Crystal  Symmetry  Functional  Computed maximum gap around the Fermi energy [eV]  Computed electronic gap between occupied and empty levels [eV]
CdHgZn2Te4  Amm2  DD-RSH-CAM  1.417  1.417